AlSiCN (Pmn2_1, No. 31) was studied in r2SCAN+rVV10, where its computed band gap equals 3.44 eV.